the reaction Co(acac)2* → Co(acac)* + acac* on Si-terminated CoSi2(111) precovered with 8.1 H per nm², 1.49 nm² cell, acac: acetylacetonate by harmonic transition-state theory on RPBE//rev-vdW-DF2 (remark: the layer has a lower arrangement that the search missed; DFT didn't follow the whole path; may be too fast, as any rise to the separated fragments isn't counted; the reactant is unbound in this method, so this means little) → log10 of the forward rate constant in s⁻¹ (200 °C) 9.6, log10 of the forward rate constant in s⁻¹ (300 °C) 10.4, log10 of the forward rate constant in s⁻¹ (400 °C) 11.0
reaction Al(Me-amd)(CH3)2* → Al(CH3)2* + Me-amd* on Al/Cu-terminated η2-CuAl(001) (axes b < c < a), Me-amd: N,N'-dimethylacetamidinate by harmonic transition-state theory on rev-vdW-DF2 (remark: this method missed its lab check on barriers; no saddle was found on the path) → log10 of the forward rate constant in s⁻¹ (200 °C) 10.6, log10 of the forward rate constant in s⁻¹ (300 °C) 11.4, log10 of the forward rate constant in s⁻¹ (400 °C) 11.9, log10 of the backward rate constant in s⁻¹ (300 °C, per site at unit coverages) 9.5, log10 of the reaction probability per collision from the gas (300 °C) 0.0
elementary step N(CH3)3* → CH3N(CH2)CH3* + H* on the Al/Cu-terminated θ-CuAl2(101) surface by harmonic transition-state theory on optB88-vdW//rev-vdW-DF2 (remark: the same calculation in rev-vdW-DF2 missed its lab check on barriers) → log10 of the forward rate constant in s⁻¹ (200 °C) -3.4, log10 of the forward rate constant in s⁻¹ (300 °C) -0.6, log10 of the forward rate constant in s⁻¹ (400 °C) 1.4, log10 of the backward rate constant in s⁻¹ (300 °C, per site at unit coverages) 2.2, log10 of the reaction probability per collision from the gas (300 °C) -8.2
Al(C2H5)(ads) → Al(ads) + C2H5(ads) on NiAl(100), Al termination by harmonic transition-state theory on r2SCAN+rVV10//rev-vdW-DF2 (remark: the same calculation in rev-vdW-DF2 missed its lab check on barriers; the barrier may be too low, as DFT didn't follow the whole path) → log10 of the forward rate constant in s⁻¹ (200 °C) 4.9, log10 of the forward rate constant in s⁻¹ (300 °C) 6.1, log10 of the forward rate constant in s⁻¹ (400 °C) 7.0, log10 of the backward rate constant in s⁻¹ (300 °C, per site at unit coverages) 3.5
elementary step H2O* + F* → HF* + OH* on Rh(100) by harmonic transition-state theory on optB88-vdW//rev-vdW-DF2 (remark: the same calculation in rev-vdW-DF2 missed its lab check on barriers; a lower minimum lies just before the saddle; no saddle was found on the path) → log10 of the forward rate constant in s⁻¹ (200 °C, per site at unit coverages) 12.1, log10 of the forward rate constant in s⁻¹ (300 °C, per site at unit coverages) 12.4, log10 of the forward rate constant in s⁻¹ (400 °C, per site at unit coverages) 12.7
dissociation of adsorbed SiF into adsorbed F and Si on Pt(111) by harmonic transition-state theory on r2SCAN+rVV10//rev-vdW-DF2 (remark: the same calculation in rev-vdW-DF2 missed its lab check on barriers; the saddle has no imaginary mode on a rigid slab) → log10 of the forward rate constant in s⁻¹ (200 °C) -14.3, log10 of the forward rate constant in s⁻¹ (300 °C) -9.5, log10 of the forward rate constant in s⁻¹ (400 °C) -6.2, log10 of the backward rate constant in s⁻¹ (300 °C, per site at unit coverages) 12.6
SiH3CH3* → CH3* + SiH3* step on Si-terminated Mo3Si(110) already holding 3.7 PF3* per nm², 1.35 nm² surface supercell by harmonic transition-state theory on RPBE//rev-vdW-DF2 (remark: the layer rearranges into a higher form than its reference, and a lower one may exist; the reactant is unbound in this method, so this means little) → log10 of the forward rate constant in s⁻¹ (200 °C) -1.4, log10 of the forward rate constant in s⁻¹ (300 °C) 1.0, log10 of the forward rate constant in s⁻¹ (400 °C) 2.8
Hf(NH2)I* → Hf(NH2)* + I* on Hf/N-terminated HfN(100) by harmonic transition-state theory on RPBE//rev-vdW-DF2 (remark: close to its periodic image, so may depend on the cell's size; no saddle was found on the path) → log10 of the forward rate constant in s⁻¹ (200 °C) 5.2, log10 of the forward rate constant in s⁻¹ (300 °C) 6.6, log10 of the forward rate constant in s⁻¹ (400 °C) 7.7, log10 of the backward rate constant in s⁻¹ (300 °C, per site at unit coverages) 12.9
AlCl3* → AlCl2* + Cl* step on RuAl(100) with Al termination and 5.6 Cl per nm² preadsorbed, 1.07 nm² surface supercell by harmonic transition-state theory on RPBE//rev-vdW-DF2 (remark: the saddle has no imaginary mode on a rigid slab; the search may have missed a lower arrangement of the layer; may be too fast, as any rise to the separated fragments isn't counted) → log10 of the forward rate constant in s⁻¹ (200 °C) 7.2, log10 of the forward rate constant in s⁻¹ (300 °C) 8.2, log10 of the forward rate constant in s⁻¹ (400 °C) 8.9
the reaction CH2* → CH* + H* on Al/Rh-terminated RhAl(110) precovered with 5.9 Al(CH3) per nm², 1.01 nm² cell by harmonic transition-state theory on r2SCAN+rVV10//rev-vdW-DF2 (remark: the same calculation in rev-vdW-DF2 missed its lab check on clean surfaces' barriers; the surface itself rearranges; only an estimate, as no saddle converged) → log10 of the forward rate constant in s⁻¹ (200 °C) -3.8, log10 of the forward rate constant in s⁻¹ (300 °C) -0.9, log10 of the forward rate constant in s⁻¹ (400 °C) 1.2
reaction MoOCl3* + B* → MoOCl2* + BCl* on Mo(110) precovered with 23.2 B per nm², 1.12 nm² surface supercell by harmonic transition-state theory on rev-vdW-DF2 (remark: this method missed its lab check on clean surfaces' barriers; may be too fast, as any rise to the separated fragments isn't counted) → log10 of the forward rate constant in s⁻¹ (200 °C, per site at unit coverages) 4.2, log10 of the forward rate constant in s⁻¹ (300 °C, per site at unit coverages) 5.8, log10 of the forward rate constant in s⁻¹ (400 °C, per site at unit coverages) 6.9
reaction Al(CH3)* → Al* + CH3* on Al/Co-terminated CoAl(110) precovered with 7.7 Al(CH3) per nm², 0.91 nm² surface supercell by harmonic transition-state theory on optB88-vdW//rev-vdW-DF2 (remark: the same calculation in rev-vdW-DF2 missed its lab check on clean surfaces' barriers; no saddle, and the path may rise further) → log10 of the forward rate constant in s⁻¹ (200 °C) -10.5, log10 of the forward rate constant in s⁻¹ (300 °C) -6.1, log10 of the forward rate constant in s⁻¹ (400 °C) -3.0, log10 of the backward rate constant in s⁻¹ (300 °C, per site at unit coverages) 11.6